Task: estimate the r2SCAN molecular dynamics result for the recoil ejection of H from the surface of a-SiO2 surface at a free OH coverage of 1.4 per nm² (one trajectory with 7.391 eV imparted along the outward normal to the topmost atom, H, held to the surface by 1 H-O bond, 1.45 nm² surface cell at 0 K) (remark: a learned potential made the glass).
Answer: instantaneous Ek of H in the surface-normal direction at 1.45 fs 6.64 eV, instantaneous Ek of H in the surface-normal direction at 3.06 fs 4.26 eV, instantaneous Ek of H in the surface-normal direction at 5.01 fs 1.93 eV, instantaneous Ek of H in the surface-normal direction at 8.22 fs 0.71 eV and instantaneous Ek of H in the surface-normal direction at 13.77 fs 0.33 eV

Task: estimate the r2SCAN molecular dynamics result for the recoil ejection of H from the surface of Si0.5Ge0.5(100), with OH on each dimer's Si and H on its Ge, on alternate sides of the row (one trajectory with 5.239 eV imparted along the outward normal to the topmost atom, H, held to the surface by 1 H-O bond, 1.22 nm² surface cell at 0 K).
Answer: instantaneous Ek of H in the surface-normal direction at 1.81 fs 3.36 eV, instantaneous Ek of H in the surface-normal direction at 4.31 fs 1.06 eV, instantaneous Ek of H in the surface-normal direction at 9.4 fs 0.27 eV and instantaneous Ek of H in the surface-normal direction at 17.12 fs 0.19 eV